First-principles data

Compound; Symmetry; Case; Functional; Remark; Result
Hf₃SiO₈; I4̄2m, no. 121; Mn at the Hf position, Wyckoff position 4d (0, 0.5, 0.25), growth conditions most favorable for the defect; r2SCAN with HSE06 band edges; -; "formation energy with Fermi level at valence band top (charge +3) -0.39 eV; formation energy with Fermi level at valence band top (charge +2) -0.39 eV; formation energy with Fermi level at valence band top (charge +1) 0.15 eV; formation energy with Fermi level at valence band top (charge 0) 1.00 eV; formation energy with Fermi level at valence band top (charge -1) 3.34 eV; formation energy with Fermi level at valence band top (charge -2) 6.65 eV"
Hf₃TiO₈; I4̄2m, no. 121; N at the O position, most favourable growth environment for this defect, position 8i, (x, y, z) = (0.22, 0.22, 0.41); r2SCAN with HSE06 band edges; further charges may be stable; "formation energy with Fermi level at valence band top (charge 0) 3.04 eV; formation energy with Fermi level at valence band top (charge -1) 4.54 eV"
HfZrO₄; P4̄m2, no. 115; Al at the Hf position, defect formation energy minimized over growth conditions; r2SCAN with HSE06 band edges; further charges may be stable; "formation energy with Fermi level at valence band top (charge 0) 2.46 eV; formation energy with Fermi level at valence band top (charge -1) 3.24 eV"
Sr4As2O; I4/mmm; Gd on Sr's site, site 4c at 0 0.5 0, in the growth that favours it most; r2SCAN+rVV10 with HSE06 band edges; further charges may be stable; "formation energy with Fermi level at valence band top (charge +1) -1.43 eV; formation energy with Fermi level at valence band top (charge 0) 0.40 eV"
CuNb3O8; P21/c; Mg on Cu's site, in the growth that favours it most; r2SCAN with HSE06 band edges; further charges may be stable; "formation energy with Fermi level at valence band top (charge +1) -0.43 eV; formation energy with Fermi level at valence band top (charge 0) 1.11 eV"
Ag₂Mo₂O₇; P1̄, no. 2; Nb at the Mo position, 2i, frac. coords. 0.24 0.73 0.04, atomic μ fixed by the host's decomposition phases; r2SCAN with HSE06 band edges; -; "formation energy with Fermi level at valence band top (charge 0) 1.22 eV; formation energy with Fermi level at valence band top (charge -1) 2.13 eV"
AuSbO₃; C2/m, no. 12; Sn at the Sb position, chemical potential limit: equilibrium with host decomposition phases; r2SCAN with HSE06 band edges; "further charges may be stable; The perfect crystal gains by a distortion that a defect or a carrier set off in another calculation, so it is probably unstable at 0 K, and these numbers are for the undistorted form"; formation energy with Fermi level at valence band top (charge -1) 0.63 eV
Bi₂OS₂; P4/nmm, no. 129; interstitial S, defect formation energy minimized over growth conditions; r2SCAN+rVV10 with HSE06 band edges; further charges may be stable; formation energy with Fermi level at valence band top (charge +3) 0.11 eV
tetragonal scheelite BiVO4; I41/a; interstitial Bi, in the growth that favours it most; r2SCAN with HSE06 band edges; -; formation energy with Fermi level at valence band top (charge +2) -0.35 eV
MgTi₂O₂(PO₄)₂; P2₁/c, no. 14; interstitial O, defect formation energy minimized over growth conditions; r2SCAN with HSE06 band edges; -; formation energy with Fermi level at valence band top (charge +2) -0.59 eV
AlTaO₄; C2/m, no. 12; Ta vacancy, defect formation energy minimized over growth conditions; r2SCAN with HSE06 band edges; -; formation energy with Fermi level at valence band top (charge +3) 4.75 eV
MoTeO₆; R3̄, no. 148; Nb at the Mo position, chemical potential limit: equilibrium with host decomposition phases; r2SCAN with HSE06 band edges; -; formation energy with Fermi level at valence band top (charge -1) 2.08 eV
Mg2SeS; R-3m; interstitial Se, in the growth that favours it most; r2SCAN with HSE06 band edges; further charges may be stable; "formation energy with Fermi level at valence band top (charge 0) 2.08 eV; formation energy with Fermi level at valence band top (charge -1) 5.37 eV; formation energy with Fermi level at valence band top (charge -2) 8.35 eV"
HgCdO₂; C2/m, no. 12; interstitial Hg, chemical potential limit: equilibrium with host decomposition phases; r2SCAN with HSE06 band edges; "further charges may be stable; The perfect crystal gains by a distortion that a defect or a carrier set off in another calculation, so it is probably unstable at 0 K, and these numbers are for the undistorted form"; formation energy with Fermi level at valence band top (charge +2) 0.31 eV
SrCaNF; R3m; F vacancy, in the growth that favours it most; r2SCAN with HSE06 band edges; -; formation energy with Fermi level at valence band top (charge 0) 0.30 eV
La₅O₂NS₄; C2/m, no. 12; F at the O position, most favourable growth environment for this defect, position 4i, (x, y, z) = (0.5, 0, 0.09); r2SCAN with HSE06 band edges; further charges may be stable; formation energy with Fermi level at valence band top (charge 0) 0.27 eV
β-TaON; P21/c; Si on N's site, in the growth that favours it most; r2SCAN with HSE06 band edges; -; "formation energy with Fermi level at valence band top (charge +3) -1.66 eV; formation energy with Fermi level at valence band top (charge +2) 0.77 eV"
Li₃AlN₂; Ia3̄, no. 206; interstitial Al, defect formation energy minimized over growth conditions; r2SCAN with HSE06 band edges; further charges may be stable; "formation energy with Fermi level at valence band top (charge +3) -3.45 eV; formation energy with Fermi level at valence band top (charge +2) -0.19 eV"
Pd(NO₃)₂; P2₁/c, no. 14; Gd at the Pd position, chemical potential limit: equilibrium with host decomposition phases; r2SCAN+rVV10 with HSE06 band edges; -; "formation energy with Fermi level at valence band top (charge +1) 0.76 eV; formation energy with Fermi level at valence band top (charge 0) 2.67 eV; formation energy with Fermi level at valence band top (charge -1) 5.15 eV"
BiGaTeO6; P312; Cr on Ga's site, in the growth that favours it most; r2SCAN with HSE06 band edges; further charges may be stable; formation energy with Fermi level at valence band top (charge 0) -0.01 eV
α-Al2O3; R-3c; interstitial Cu, in the growth that favours it most; r2SCAN with HSE06 band edges; -; "formation energy with Fermi level at valence band top (charge +3) -2.42 eV; formation energy with Fermi level at valence band top (charge +2) -1.10 eV"
Mg₃(BO₃)F₃; P6₃/m, no. 176; O-on-F antisite defect, defect formation energy minimized over growth conditions; r2SCAN with HSE06 band edges; -; "formation energy with Fermi level at valence band top (charge 0) 1.66 eV; formation energy with Fermi level at valence band top (charge -1) 5.04 eV"
Cd₃O₂S; Cc, no. 9; Mn at the Cd position, 4a site (0.06, 0.23, 0.51), most favorable growth conditions for the defect; r2SCAN with HSE06 band edges; -; "formation energy with Fermi level at valence band top (charge +3) -1.38 eV; formation energy with Fermi level at valence band top (charge +2) -1.10 eV; formation energy with Fermi level at valence band top (charge +1) -0.55 eV; formation energy with Fermi level at valence band top (charge 0) 0.46 eV"
black P; Cmce; interstitial Cu, in the growth that favours it most; r2SCAN+rVV10 with HSE06 band edges; further charges may be stable; "formation energy with Fermi level at valence band top (charge +1) 1.09 eV; formation energy with Fermi level at valence band top (charge 0) 1.47 eV"
CaAl₂Te₄; P4/nbm, no. 125; Mn at the Al position, Wyckoff position 2c at (0.75, 0.25, 0), growth conditions giving the defect its lowest formation energy; r2SCAN+rVV10 with HSE06 band edges; -; "formation energy with Fermi level at valence band top (charge +1) 0.79 eV; formation energy with Fermi level at valence band top (charge 0) 0.97 eV"
Al₄SiO₈; C2/m, no. 12; Ti at the Al position, most favourable growth environment for this defect, position 4i, (x, y, z) = (0.24, 0, 0.64); r2SCAN with HSE06 band edges; -; formation energy with Fermi level at valence band top (charge 0) 0.74 eV
CuNbO₃; C2/m, no. 12; Cu-on-Nb antisite defect, Wyckoff site 4h, x = 0, y = 0.2, z = 0.5, growth conditions giving the lowest defect formation energy; r2SCAN with HSE06 band edges; -; "formation energy with Fermi level at valence band top (charge -3) 4.49 eV; formation energy with Fermi level at valence band top (charge -4) 6.89 eV"
ZnRh₂Se₄; Fd3̄m, no. 227; Mn at the Rh position, defect formation energy minimized over growth conditions; r2SCAN with HSE06 band edges; -; "formation energy with Fermi level at valence band top (charge +1) -0.06 eV; formation energy with Fermi level at valence band top (charge 0) 0.53 eV; formation energy with Fermi level at valence band top (charge -1) 1.43 eV"
orthorhombic WO₃; Pbcn, no. 60; F at the O position, defect on 8d at 0.22, 0.49, 0.01, under the growth conditions where it forms most easily; r2SCAN with HSE06 band edges; "further charges may be stable; Its formation energy is below zero at every Fermi level, so either the crystal takes up this defect in bulk, or a competing phase that would limit it isn't listed"; formation energy with Fermi level at valence band top (charge 0) -0.10 eV
CdZnO₂; Pna2₁, no. 33; interstitial Zn, defect formation energy minimized over growth conditions; r2SCAN with HSE06 band edges; further charges may be stable; formation energy with Fermi level at valence band top (charge +1) -0.19 eV
Ca₃AsN; Pnma, no. 62; interstitial Ca, defect formation energy minimized over growth conditions; r2SCAN with HSE06 band edges; further charges may be stable; formation energy with Fermi level at valence band top (charge +2) 0.54 eV
MgCd₃O₄; Pmmm, no. 47; interstitial Mg, defect formation energy minimized over growth conditions; r2SCAN with HSE06 band edges; further charges may be stable; "formation energy with Fermi level at valence band top (charge +2) 0.80 eV; formation energy with Fermi level at valence band top (charge +1) 2.07 eV"